compound & space group & system & functional & mean electron mass [electron masses] \\
\hline
ordered Sb2Se1.5Te1.25S0.25 & - & 2D slab, in-plane strain: +3%, biaxial & DFT-LDA & 0.20 \\
ordered In0.75Ga0.25Se0.5S0.5 & R3m & ε_biax = +1% in the (0001) plane & PBE+D3(BJ) & 0.15 \\
GeSb2S2Te2 & R3m & ε_biax = +3% in the (0001) plane & rVV10 & 0.42 \\
PbSi7C8 & P3m1 & - & GFN1-xTB (tight binding) & 0.67 \\